- Sr5Bi2O2 [P4/mmm]: PBEsol bulk modulus B_0 46 GPa
- Ca2PtAu [P4/mmm]: PBEsol bulk modulus B_0 66 GPa